silicon (100) surface in the 2×1 reconstruction with one hydrogen atom bonded to each dimer atom, O atom (in C11H21O2; bonded to C, and to Si of the surface; accepting an H bond from O) of reacted 2,2,6,6-tetramethyl-3,5-heptanedione (enol) (turned into C11H21O2 (with H from the slab, on Si)), coverage 0.42 per nm² | r2SCAN on r2SCAN+rVV10 geometries (remark: other products may be lower) | Bader charge on O in the ground state -1.39 e | Q_Bader of O (final state, incl. core-hole charge) -0.83 e | number of electrons gained by the adsorbate on core-hole formation from Bader analysis, which overestimates the charge transfer 0.21
the gas-phase dissociative electron attachment e⁻ + CrOCl2 → CrCl2⁻ + O | B2GP-PLYP-D3(BJ)//ωB97X-D3(BJ) (remark: not checked against measurements; spin-contaminated) | minimum energy thermochemically required for the reaction at 0 K 2.20 eV
clean Ru(0001), reaction Ru(EtCp)(NC4H4) → C11H12NRu* + H* (by C-H scission; Ru(EtCp)(NC4H4) = (ethylcyclopentadienyl)(pyrrolyl)ruthenium) at a full inhibitor layer of acetic acid (bound by AcOH → C2H3O2* + ½ H2; 7.6 per nm²), 1.57 nm² cell, gas at 10 Pa | transition-state theory on optB88-vdW//r2SCAN+rVV10 (remark: not checked against measurements; an inhibitor lifts off the surface, over an unknown barrier; from a constrained structure, not a true saddle; includes a rearrangement of the surface; the inhibitors move aside, over an unknown barrier; with estimated vibrations) | Arrhenius activation energy Ea with the adsorbed state as initial state, T = 250 °C 5.76 eV | decadic logarithm of the rate coefficient in s⁻¹ for reaction out of the adsorbed state at 250 °C -42.8 | log10 of the reaction probability at 250 °C -55.1
low-density amorphous InGaZnO4 (4.75 g/cm³), O atom (neighbours Ga at 1.96 Å (which has 4 O), In at 2.19 Å (5 O), In at 2.21 Å (5 O), In at 2.25 Å (5 O); 2.71 Å from the defect) at an O vacancy (charge +2; the missing O was bonded to 2 In, 1 Ga and 1 Zn; nearest metals Ga at 2.1 Å, In at 2.2 Å, In at 2.7 Å, Zn at 2.9 Å and Ga at 3.1 Å) | r2SCAN meta-GGA (remark: not checked against measurements; a learned potential made the glass; includes a lasting rearrangement of the glass; without the cell's charged background, about 0.2 eV higher per unit of positive charge; with the core hole its sign may differ) | initial-state O 1s core-level binding energy shift relative to the O average in the defect-free film 1.40 eV | O 1s binding energy shift without final-state effects, relative to the same atom in the absence of the defect 0.81 eV
amorphous In-Ga-Zn-O (In:Ga:Zn = 2:1:1), O atom (bonded to 1 In, 1 Ga and 2 Zn; 2.99 Å from the defect) at an O vacancy holding two H (charge 0; as two H on metals; the missing O was bonded to 2 In and 2 Zn; nearest metals Zn at 2.0 Å, In at 2.1 Å, In at 2.2 Å, Zn at 2.5 Å and Zn at 3.4 Å) | r2SCAN meta-GGA (remark: not checked against measurements; a learned potential made the glass; with the core hole its sign may differ) | initial-state O 1s core-level binding energy shift relative to the O average in the defect-free film -0.05 eV | O 1s binding energy shift without final-state effects, relative to the same atom in the absence of the defect 0.13 eV
amorphous In-Ga-Zn oxide (In:Ga:Zn = 1:1:2), O atom (bonded to 1 In, 2 Ga and 1 Zn; 2.84 Å from the defect) at interstitial H (charge -1; as H on metal; nearest metals Ga at 1.6 Å, Zn at 1.9 Å, Zn at 2.3 Å, In at 3.0 Å and Zn at 3.2 Å) | r2SCAN meta-GGA (remark: not checked against measurements; a learned potential made the glass; usually not the lowest form at this charge; includes a lasting rearrangement of the glass; without the cell's charged background, about 0.2 eV higher per unit of positive charge; with the core hole its sign may differ) | initial-state O 1s core-level binding energy shift relative to the O average in the defect-free film 0.61 eV | O 1s binding energy shift without final-state effects, relative to the same atom in the absence of the defect 0.08 eV
AlN(0001), with NH2 on three in four of the top Al atoms and NH3 on the rest, reaction N-H* + MoO2Br2 → N-MoO2Br* + HBr, 1.00 nm² cell, gas at 10 Pa | transition-state theory on r2SCAN+rVV10 (remark: this method missed its lab check on sticking probabilities; the polar slab has an unscreened field) | log10 of the reaction probability at 250 °C -3.7
CO2* → CO* + O* on Ir(111) precovered with 5.8 × 10¹⁴ CO cm⁻², 1.03 nm² cell | RPBE//rev-vdW-DF2 | intrinsic activation energy of the surface step, from the adsorbed reactant 1.45 eV | reverse reaction barrier with respect to separately adsorbed products 1.27 eV | transition-state energy referenced to the vapor-phase reactant 1.50 eV | ΔETS relative to the clean surface (gas-phase reference for both) 0.41 eV
wurtzite AlN with Mg on 6.25% of the cation sites and Mo on 2.08% of the cation sites, stress-free, one quasi-random Al44Mg3MoN48 cell, single domain | r2SCAN meta-GGA (remark: not checked against measurements) | piezoelectric coefficient e33 1.60 C/m2 | piezoelectric coefficient e31 -0.59 C/m2 | piezoelectric coefficient e15 -0.28 C/m2 | effective thin-film piezoelectric coefficient e31,f -1.09 C/m2
formation of Hf(NH2)4 and Hf(OH)(NH2)3 from H2O and Hf(NH2)3(NHHf(NH2)3) in an aqueous medium, undissociated molecules at 1 mol/L in pure water, no explicit solvent | r2SCAN-D4/SMD//B3LYP-D4 (remark: checked against only a few measurements) | Gibbs free energy of reaction at 25 °C -62.8 kJ/mol
SiO2(101) (α-cristobalite, 4.9 single Si-OH/nm²), ordered monolayer of the silanetriol C12H28O3Si (O-H* + R-Si(OH)3 → O-Si(OH)2R* + H2O, R = dodecyl) | rev-vdW-DF2 (remark: this kind of calculation missed its lab check; the silanes aren't cross-linked) | energetically most favourable coverage on a per-molecule basis, of 2.45 and 4.9 4.90 molecules/nm²
Cu adsorbed on free-standing single-layer 2H-MoS2 | r2SCAN+rVV10 | equilibrium charge state at midgap 1 e
gaseous NiClBr⁻, doublet, anion of: bromochloronickel | ωB97X-D3(BJ) | Ni Hirshfeld charge -0.08 e | Cl Hirshfeld charge -0.46 e | Br Hirshfeld charge -0.46 e | Hirshfeld spin on Ni 0.95 | Hirshfeld spin on Cl 0.03 | Hirshfeld spin on Br 0.02
a-In-Ga-O (cation ratio In:Ga = 2:1), In atom (bonded to 6 O; 3.90 Å from the defect) at interstitial H (charge -1; as a hydroxyl; nearest metals Ga at 2.4 Å, In at 2.4 Å, Ga at 2.4 Å, In at 2.7 Å and Ga at 2.7 Å) | LAK on r2SCAN geometries (remark: such values missed their lab check, which had only other elements; a learned potential made the glass; the structure isn't a minimum in HSE06; metals trap two of the electrons, and in HSE06 such forms are almost never as stable as charge +1) | ¹¹⁵In NQCC (C_Q) -288 MHz
beta-Si3N4 (#176), pair made of a B atom occupying a Si lattice site and a N vacancy defect (B_Si–Vac_N), charge +2, on the N site with 3 Si at 1.73 Å, atom: B with 3 N at 1.47 to 1.50 Å, part of the defect | r2SCAN meta-GGA | ground-state Bader charge of B 2.22 e
gaseous SiClBrI2⁻, doublet, anion of: bromochlorodiiodosilane | ωB97X-D3(BJ) | r(Si-Cl) 2.100 Å | r(Si-Br) 2.276 Å | Si(center)–I(ligand) distance 2.644 Å | angle subtended at Si by Br and Cl 102 degrees | angle subtended at Si by Br and I 101 degrees | angle subtended at Si by Cl and I 100 degrees
pristine W(110) compared with an amorphous Si3N4 surface carrying 4.3 NH2 and 4.3 NH groups per nm², initial uptake of tetrakis(ethylmethylamido)hafnium after the inhibitor bis(dimethylamino)dimethylsilane (100 Pa; a layer with a one-molecule gap in each cell wherever it stays), precursor at 10 Pa | transition-state theory on rev-vdW-DF2//r2SCAN+rVV10 (no better than guessing on published processes) (remark: this method missed its lab check on sticking probabilities; first steps on ideal surfaces, not a film's selectivity; one patch of a glass that a learned potential made; the slab has a lower form; this approach missed its lab check on selectivity) | log10 of the ratio of the uptake rate on W(110) to that on Si3N4 at 150 °C 2.2 | log10 of the ratio of the uptake rate on W(110) to that on Si3N4 at 250 °C 3.5 | log10 of the ratio of the uptake rate on W(110) to that on Si3N4 at 350 °C 4.3
solid Nb(NMe2)4Cl, molecular crystal, space group P21/c, 4 formula units per primitive cell, hypothetical packing copied from the Ta analogue | r2SCAN-D4//rev-vdW-DF2 (remark: the same calculation in rev-vdW-DF2 missed its lab check on differences between like compounds) | ΔE_sub (static, no vibrations) 93.8 kJ/mol | ΔH_sub(298 K) estimated as ΔE_static − 2RT 88.8 kJ/mol | static sublimation energy (D4 dispersion term only) 55.6 kJ/mol
a-In-Ga-O (cation ratio In:Ga = 1:1), O atom (bonded to 2 In and 2 Ga; to 1 In and 2 Ga without the defect; 2.53 Å from the defect) at interstitial H (charge -1; as H on metal; nearest metals In at 1.8 Å, Ga at 2.3 Å, Ga at 2.9 Å, In at 3.0 Å and Ga at 3.2 Å) | LAK on r2SCAN geometries (remark: such values missed their lab check; a learned potential made the glass; usually not the lowest form at this charge) | nuclear quadrupole coupling constant C_Q of ¹⁷O 2.39 MHz
aqueous-phase reaction [SiH2(OH)(BH3)]⁻ + H2O2 → [SiH2(OH)(OBH3)]⁻ + H2O, undissociated molecules at 1 mol/L in pure water, no explicit solvent | ωB97M-V/SMD//B3LYP-D4 (remark: checked against only a few measurements) | Gibbs free energy of reaction at 25 °C -477.3 kJ/mol | Eel(products) − Eel(reactants) -498.0 kJ/mol
yttrium substituted on the zirconium site at the 180° domain wall on (010) in ferroelectric Pca2_1 ZrO2, with the tetragonal pattern kept and the polar layers in register, charge -1, defect at (0, 0, 0) of the non-polar parent's cell, one defect per 54 Å² of wall, wall moving with oxygen staying in its cation tetrahedron | r2SCAN+rVV10 (remark: not checked against measurements; uncorrected for its images' field, which can attract the wall) | Eb (wall step through the defect, easier direction) 0.090 eV | ΔE‡ of the domain-wall step through the defect, harder direction 0.229 eV | overall migration barrier of the domain wall past the defect in the easier direction 0.256 eV | largest overall uphill energy for the domain wall to get past the defect, harder of the two directions 0.303 eV
m-HfO2 (space group P21/c) with substitutional Sc at 6.25% of cation sites and F at 3.12% of anion sites, stress-free, one quasi-random Hf30Sc2O62F2 cell | r2SCAN+rVV10 | mean qB(Sc) 2.14 e | mean qB(Hf) 2.72 e | mean qB(O) -1.36 e | mean qB(F) -0.80 e
In–Bi pair (neutral atoms, isolated), lowest electronic state found, relative to the separate atoms | scalar-relativistic r2SCAN (remark: not checked against measurements) | potential energy of interaction with the atoms 0.4 Å apart 8846.3 eV | potential energy of interaction with the atoms 0.45 Å apart 6211.2 eV | potential energy of interaction with the atoms 0.5 Å apart 4516.6 eV | potential energy of interaction with the atoms 0.6 Å apart 2552.9 eV | potential energy of interaction with the atoms 0.7 Å apart 1486.7 eV | potential energy of interaction with the atoms 0.8 Å apart 895.7 eV
wurtzite Al0.67Sc0.33N:Si with 12.5% cation-site substitution and 4.17% of cation sites vacant for charge compensation, stress-free, one quasi-random Al24Sc16Si6N48 cell | r2SCAN+rVV10 | average Born effective charge of N perpendicular to the c axis -2.75 e | mean Z*33 of N (3 ∥ c) -2.90 e